DFT results

Within DFT (PBEsol), ordered TaAs0.5P0.5 (P-6m2, no. 187) is found to have a bulk modulus of 202 GPa.
Within SevenNet-l3i5 (machine-learned potential), InAl5 (C2/m, no. 12) is found to have a bulk modulus of 59 GPa.
BaSr2Ru3O9 (P4/mmm, no. 123) was studied in MACE-MPA-0 (machine-learned potential), where its bulk modulus equals 167 GPa.
As measured, NiCl2 (R-3m) has a bulk modulus of 25.3 GPa. NiCl2 (P-3m1) was studied in rev-vdW-DF2, where its bulk modulus equals 32 GPa.
rock-salt LuSe (Fm-3m, no. 225) was studied in DFT (PBEsol), where its bulk modulus equals 94 GPa.
PNbS5 (Pm, no. 6) was studied in PET-MAD-S 1.6 (machine-learned potential) (remark: doubtful: it relaxed to a cell whose proportions differ from the given one's by over 8%), where its bulk modulus equals 11 GPa.
RbScSiO4 (P6_3, no. 173) was studied in MACE-MPA-0 (machine-learned potential), where its bulk modulus equals 38 GPa.
ordered AlTa0.5Nb0.5O4 (I-4m2, no. 119) was studied in MACE-MPA-0 (machine-learned potential), where its bulk modulus equals 227 GPa.